Simulation summary

Q: What does r2SCAN give for hexagonal Re (P6₃/mmc, no. 194) (in shear on (10-10) along [-12-10], other stresses relaxed) (remark: in r2SCAN the structure is unstable, or nearly so, even before it's strained)?
A: The distance between the Re-Re neighbours that the load stretches most (at 0% shear strain) is 2.756 Å, the distance between the Re-Re neighbours that the load stretches most (at 1.4% shear strain) is 2.774 Å, the distance between the Re-Re neighbours that the load stretches most (at 3.5% shear strain) is 2.803 Å, the distance between the Re-Re neighbours that the load stretches most (at 7% shear strain) is 2.858 Å, the distance between the Re-Re neighbours that the load stretches most (at 10.5% shear strain) is 2.926 Å and the distance between the Re-Re neighbours that the load stretches most (at 12.2% shear strain) is 2.959 Å.